Computed values

## O vacancy in the vicinity of the a-InGaZnO4/a-SiO2 interface, 2-coordinated site (all Si) in amorphous SiO2, 5.6 Å away from interface 2
TASK results
remark: one site in one model; one charge is only metastable; the same calculation in HSE06 missed its lab check
thermodynamic charge-state transition energy (+1/0) measured from the valence band top of amorphous InGaZnO4: -0.02 eV

## O vacancy with added Se near the amorphous Al2O3/amorphous InGaZnO4 interface, 0.6 Å into the a-Al2O3 from interface 1
DFT-r2SCAN results
remark: one site in one model; one charge is only metastable; includes a wider rearrangement of the stack; the same calculation in HSE06 missed its lab check
thermodynamic charge-state transition energy (+2/+1) measured from the valence band top of amorphous InGaZnO4: 1.60 eV